Simulation summary

Calculations on the gas-phase reaction Te(NEt2)2 → Te(NHEt)(NEt2) + C2H4 with ωB97M-V//PBE0-D3(BJ) (remark: not checked against measurements) yield a ΔH‡_298K for a single step of 265.6 kJ/mol, a Gibbs free energy of activation at 298 K and 1 bar (one step) of 267 kJ/mol, a Gibbs free energy of activation at 500 K and 1 bar (one step) of 268 kJ/mol and a Gibbs free energy of activation at 700 K and 1 bar (one step) of 268 kJ/mol.

With ωB97M-V, we obtain for the gas-phase reaction BH2(iBu) → BH3 + Me2C=CH2 (remark: this method missed its lab check; the saddle lies below the separated products) a ΔH‡_298K for a single step of 59.5 kJ/mol, a Gibbs free energy of activation at 298 K and 1 bar (one step) of 66 kJ/mol, a Gibbs free energy of activation at 500 K and 1 bar (one step) of 70 kJ/mol, a Gibbs free energy of activation at 700 K and 1 bar (one step) of 75 kJ/mol and a single-step entropy of activation, ΔS‡, at 298 K and 1 bar of -22 J/(mol K).

With PBE0-D3(BJ), we obtain for the gas-phase reaction Sb(NEtMe)3 → Sb(NHMe)(NEtMe)2 + C2H4 (remark: not checked against measurements) a ΔH‡_298K for a single step of 251.2 kJ/mol and a single-step entropy of activation, ΔS‡, at 298 K and 1 bar of -1 J/(mol K).

Calculations on the gas-phase reaction SnCl3(NHiPr) → SnHCl3 + HN=CMe2 with CCSD(T)//PBE0-D3(BJ) (remark: not checked against measurements) yield a ΔH‡_298K for a single step of 216.8 kJ/mol.

With ωB97M-V//PBE0-D3(BJ), we obtain for the gas-phase reaction Nb(OEt)5 + HF → NbF(OEt)4 + EtOH (remark: not checked against measurements; the reactants first form a complex; a lower saddle may have been missed; the barrier from the reactants' complex may be much higher) a Δ‡H (one step, 298 K, from separated reactants) of -34.6 kJ/mol, a Δ‡G (one step, 298 K, 1 bar, from separated reactants) of 13 kJ/mol, a Δ‡G (one step, 500 K, 1 bar, from separated reactants) of 45 kJ/mol and a Δ‡G (one step, 700 K, 1 bar, from separated reactants) of 77 kJ/mol.

With PW6B95-D3(BJ)//ωB97X-D3(BJ), we obtain for the gas-phase reaction CH3CH2SH + Si(O)(OSiH3)3 → CH2CH2SH + Si(OH)(OSiH3)3 (second reactant: a molecular model of a non-bridging oxygen, which is an Si-O radical; surface modeled: silica) (remark: not checked against measurements) a ΔH‡ (298 K, doublet path, vs. separated reactants) of -26.2 kJ/mol.

With PBE0-D3(BJ)//ωB97X-D3(BJ), we obtain for the protolytic elimination of HCl from RhCl(CO)2 + HCOOH to form Rh(HCOO)(CO)2 in the gas phase (remark: the same calculation in ωB97M-V missed its lab check on activation energies; the saddle lies below the separated products) an enthalpy of the singlet transition state relative to the separated reactants at 298 K of -32.4 kJ/mol.

With ωB97M-V//ωB97X-D3(BJ), we obtain for the gas-phase reaction HfI4 + Si(NH2)4 → Hf(NHSi(NH2)3)I3 + HI (second reactant: a molecular model of an amino group; surface modeled: silicon nitride) (remark: not checked against measurements; another of the model's groups binds in the highest saddle, which may lie too low) an enthalpy of the singlet transition state relative to the separated reactants at 298 K of -21.3 kJ/mol.

With r2SCAN-D4//ωB97X-D3(BJ), we obtain for the gas-phase addition Mo((CH3)3CN)2(N(CH3)2)2 + H2O → Mo((CH3)3CNH)((CH3)3CN)(N(CH3)2)2(OH) (remark: not checked against measurements) an enthalpy of the singlet transition state relative to the separated reactants at 298 K of 30.7 kJ/mol.

Calculations on the gas-phase reaction HF + cyclo[NHSiH2NHSiH2] → NH2SiH2NHSiH2F (second reactant: a molecular model of a silazane ring of two Si; surface modeled: silicon nitride) with r2SCAN-D4//ωB97X-D3(BJ) (remark: not checked against measurements; a structure keeps a stray imaginary mode) yield an enthalpy of the singlet transition state relative to the separated reactants at 298 K of 17.5 kJ/mol.

With ωB97M-V//ωB97X-D3(BJ), we obtain for RhCl(PF3) + SiH2Cl2 → Rh(SiH2Cl)Cl2(PF3) (gas phase, oxidative addition) (remark: this method missed its lab check on activation energies) a ΔH‡(298 K) relative to separated reactants on the triplet surface of 30.0 kJ/mol.

With r2SCAN-D4//ωB97X-D3(BJ), we obtain for the gas-phase formation of Ti(SiCl3)Br3 and SiBrCl3 from TiBr4 and Si2Cl6 by silylation (remark: not checked against measurements) an enthalpy of the singlet transition state relative to the separated reactants at 298 K of 230.6 kJ/mol.

With RPBE//PBE0-D3(BJ), we obtain for the gas-phase reaction Mo((CH3)3CN)2(N(CH3)2)2 → Mo((CH3)3CN)2(CH3NCH2) + HN(CH3)2 (remark: the same calculation in ωB97M-V missed its lab check on main-group barriers; the saddle lies below the separated products) an activation enthalpy ΔH‡ at 298 K, one step of 160.0 kJ/mol.

Calculations on the gas-phase silylation GeH4 + SiH4 → GeH3SiH3 + H2 with PW6B95-D3(BJ)//ωB97X-D3(BJ) (remark: not checked against measurements) yield an enthalpy of the singlet transition state relative to the separated reactants at 298 K of 281.4 kJ/mol.

With ωB97M(2)//PBE0-D3(BJ), we obtain for the gas-phase reaction Mg(OEt)2 → Mg(OH)(OEt) + C2H4 (remark: not checked against measurements) a ΔH‡_298K for a single step of 259.0 kJ/mol.

Calculations on the gas-phase reaction AlH2(NMe2) → AlH3 + MeN=CH2 with ωB97M-V//PBE0-D3(BJ) (remark: not checked against measurements; the saddle lies below the separated products) yield a ΔH‡_298K for a single step of 160.7 kJ/mol, a Gibbs free energy of activation at 298 K and 1 bar (one step) of 159 kJ/mol, a Gibbs free energy of activation at 500 K and 1 bar (one step) of 158 kJ/mol and a Gibbs free energy of activation at 700 K and 1 bar (one step) of 157 kJ/mol.

With PBE0-D3(BJ), we obtain for the gas-phase reaction P(tBu)3 → PH(tBu)2 + Me2C=CH2 (remark: not checked against measurements) a ΔH‡_298K for a single step of 261.6 kJ/mol and a single-step entropy of activation, ΔS‡, at 298 K and 1 bar of 19 J/(mol K).

Calculations on the gas-phase reaction Al(EtCp)(CH3)2 → Al(CH3)3 + cyclo[C(CH2)CHCHCHCH] with optB88-vdW//PBE0-D3(BJ) (remark: the same calculation in ωB97M-V missed its lab check on main-group barriers; a bond opens before this saddle, over an unknown barrier) yield an activation enthalpy ΔH‡ at 298 K, one step of 154.4 kJ/mol.

Calculations on the gas-phase reaction Al(CH3)ClF → AlCl + CH3F with r2SCAN+rVV10//PBE0-D3(BJ) (remark: the same calculation in ωB97M-V missed its lab check on main-group barriers) yield an activation enthalpy ΔH‡ at 298 K, one step of 424.4 kJ/mol.

Calculations on the gas-phase reaction Ta(NtBu)(OiPr)3 → Ta(NtBu)H(OiPr)2 + Me2CO with r2SCAN-D4//PBE0-D3(BJ) (remark: not checked against measurements; the saddle lies below the separated products) yield a ΔH‡_298K for a single step of 183.7 kJ/mol.

With ωB97M-V//PBE0-D3(BJ), we obtain for the gas-phase reaction BCl2(NMe2) → BHCl2 + MeN=CH2 (remark: not checked against measurements) a ΔH‡_298K for a single step of 270.0 kJ/mol, a Gibbs free energy of activation at 298 K and 1 bar (one step) of 269 kJ/mol, a Gibbs free energy of activation at 500 K and 1 bar (one step) of 269 kJ/mol and a Gibbs free energy of activation at 700 K and 1 bar (one step) of 269 kJ/mol.

Calculations on the vapor-phase abstraction reaction of SiBr4 with hydrogen atoms producing SiBr3 and HBr with ωB97M-V//ωB97X-D3(BJ) (remark: this method missed its lab check on activation energies) yield a ΔH‡ (298 K, doublet path, vs. separated reactants) of 48.7 kJ/mol.

Calculations on the gas-phase reaction Zn(iPr)2 + H2O → Zn(iPr)(OH) + C3H8 with r2SCAN-D4//PBE0-D3(BJ) (remark: not checked against measurements; the barrier from the reactants' complex may be much higher) yield a Δ‡H (one step, 298 K, from separated reactants) of 59.4 kJ/mol.

With ωB97M-V//PBE0-D3(BJ), we obtain for the gas-phase reaction BiPh3 + H2O → BiPh2(OH) + C6H6 (remark: not checked against measurements; the barrier from the reactants' complex may be much higher) a Δ‡H (one step, 298 K, from separated reactants) of 136.9 kJ/mol, a Δ‡G (one step, 298 K, 1 bar, from separated reactants) of 182 kJ/mol, a Δ‡G (one step, 500 K, 1 bar, from separated reactants) of 213 kJ/mol and a Δ‡G (one step, 700 K, 1 bar, from separated reactants) of 243 kJ/mol.